{"formula": "4H-carborundum", "case": "native C interstitial paired with vanadium replacing Si, lowest-energy configuration for each charge state", "xc": "DFT-HSE06", "remark": "the spin is unsure; a charge isn't stable at this strain; not checked against measurements", "defect level E(+1/0) − Ev, (001) biaxial strain of -2% [eV]": 1.630}